DFT results

KInSe (Cmcm); GGA-PBEsol; formation energy: -0.79 eV per atom